Within r2SCAN+D3(BJ), TiSOCl6 in P-1 is found to have a hole eff. mass (directional harmonic avg.) of 2.540 m0.

Ni2CuPt12 in I4/m was studied in SevenNet-0 (machine-learned potential), where its formation energy from the elements equals -0.04 eV/atom.

Within PBEsol, Mg2Hg3S4Se in Imm2 is found to have a conduction-band effective mass of 0.09 m0.

Within PBEsol, RhHfP in Pnma ((001) plane strained biaxially by +1.5%) is found to have a V/N of 15.0 Å³/atom.

Within HSE06, monoclinic Pt3Si (ε_biax = -3% in the (100) plane, all other strains zero) is found to have a calculated band gap of 0.00 eV.

Hf2Te3SCl4 in Cm was studied in r2SCAN+D3(BJ), where its V/N equals 27.1 Å³/atom.

ordered In0.75Al0.25P0.5Sb0.5 in P3m1 ((10-10) plane strained biaxially by +0.5%) was studied in r²SCAN, where its V/N equals 29.0 Å³/atom.

Rh3IrMo8Nb4 in Cm ((001) plane strained biaxially by +3%) was studied in SevenNet-0 (machine-learned potential), where its strain energy per atom equals 33.46 meV per atom and its average in-plane stress (tensile positive) equals 10.76 GPa.

Within r²SCAN, Zr2Ti3Si4 in P21/c is found to have a formation energy from the elements of -0.96 eV/atom.

Al5NiCo in R3m was studied in PBEsol, where its net spin moment equals 0.07 μ_B/atom.

K3BP2 in C2/c was studied in LDA, where its hole eff. mass (directional harmonic avg.) equals 1.069 m0.

PdY in Cmcm was studied in LDA (VWN), where its calculated band gap equals 0.00 eV.

Within HSE06, Sr2SbI in R-3m is found to have a conduction-band effective mass of 0.39 m0.

ordered Sn0.5Si0.5C3 in Amm2 was studied in r2SCAN+rVV10, where its a equals 2.528 Å, its b equals 7.314 Å, its lattice constant c equals 13.60 Å, its volumetric mass density equals 2.891 g cm⁻³, its average nearest-neighbor distance equals 1.542 Å and its minimum first-shell distance around Sn equals 2.214 Å.

Within HSE06+D3(BJ), europium oxybromide in P4/nmm ([001] axis strained uniaxially by +0.8%) is found to have a maximum atom-resolved spin moment of 5.913 μ_B.

BiSnAg in I4mm was studied in r2SCAN+rVV10, where its V/N equals 24.9 Å³/atom.

Within r²SCAN, Ta3O8 in Pmma is found to have a D(E) averaged from about 0.4 eV below to about 0.4 eV above E_F of 0.410 states/eV per atom.

Within r²SCAN, Al2AgS4 in P-42m ((001) plane strained biaxially by +1.5%) is found to have a calculated band gap of 0.00 eV.

ordered Cd0.625Hg0.375Se0.75Te0.25 in R3m ([1-100] axis strained uniaxially by +0.75%) was studied in r²SCAN, where its V/N equals 30.7 Å³/atom.

CuAlF6 in P-3 was studied in B1WC (remark: doubtful), where its maximum atom-resolved spin moment equals 1.153 μ_B.

C4Te6 in P21/c was studied in PBEsol+D3(BJ), where its calculated band gap equals 0.43 eV.

Within LDA, YRu3AlSn in P63/mmc is found to have a V/N of 17.6 Å³/atom.

Within SevenNet-l3i5 (machine-learned potential), Ga3PdY4 in Imm2 (remark: without LO-TO splitting) is found to have a maximum zone-center phonon frequency (no LO-TO splitting) of 182 cm⁻¹.

Within TPSS, C20H17N3O3 in P1 is found to have a calculated minimum direct band gap of 2.872 eV.